pristine Cu(111), surface Cu atom (bonded to H and 9 Cu, and to Ge of the adsorbate; 0.1 Å above the adsorbate-free surface's top heavy atom; one of 2 alike) beside reacted Ge2H6 (split into Ge2H5 (on Cu) and H (on Cu)), adsorption density 1.14 nm⁻² | r2SCAN ΔSCF on r2SCAN+rVV10 geometries (remark: its lab check passed, but had no case like this; other products may be lower) | BE(Cu 2p3/2) relative to the Fermi edge with single-line experimental calibration 932.97 eV | Cu 2p3/2 CLS relative to the substrate component 0.16 eV | initial-state part of BE(Cu 2p3/2) − BE(substrate Cu 2p3/2) 0.20 eV | ΔBE_final(Cu 2p3/2) vs. substrate peak -0.04 eV